Calculated properties

Formula & Symmetry & System & Theory & Remark & Total energy with respect to the NiAs structure type [meV/atom] \\
\hline
cadmoselite (cadmium selenide) & - & - & RPA@r2SCAN & - & -124.4 \\
PbTe (lead(II) telluride) & No. 63 & - & RPA@r2SCAN & - & 0.660 \\
ScP (scandium phosphide) & No. 187 & - & RPA@r2SCAN & - & 237.3 \\
NbS (niobium monosulfide) & No. 109 & - & hybrid DFT (HSE06) & doubtful: it includes the strain energy of another functional's geometry & -1.38 \\
SnTe (tin monotelluride) & No. 194 & initial structure: wurtzite & DFT (LDA) & doubtful: it includes the strain energy of another functional's geometry & 129.3 \\